Computed values

gas-phase dissociative ionization e⁻ + SiMe2(SH) → SiMe2 + SH⁺ + 2 e⁻ by PBE0-D3(BJ)//ωB97X-D3(BJ) (remark: not checked against measurements) => thermochemical threshold energy at 0 K 13.41 eV